DFT results

Compound	Case	Theory	Remark	Result
clean W(110) surface	Mo(CO)6 adsorbed on a full inhibitor layer of butylamine (bound by BuNH2 → C4H10N* + ½ H2; 6.1 per nm²), less one molecule per cell,, 1.48 nm² periodic slab model	r²SCAN+rVV10	it binds more strongly between the inhibitors	shortest distance from the molecule's O to an inhibitor's H 2.42 Å; height of the precursor's Mo above the undisturbed layer's top heavy atom 2.5 Å; net Bader charge of the adsorbed molecule -0.07 e
clean Ru(0001) surface	tricarbonyl(2,3-dimethylbutadiene)ruthenium adsorbed on a full inhibitor layer of butanethiol (bound by BuSH → C4H9S* + ½ H2; 5.7 per nm²), 1.57 nm² periodic slab model	r²SCAN+rVV10	-	shortest distance from the molecule's O to an inhibitor's H 2.55 Å; height of the precursor's Ru above the undisturbed layer's top heavy atom 3.2 Å; net Bader charge of the adsorbed molecule -0.01 e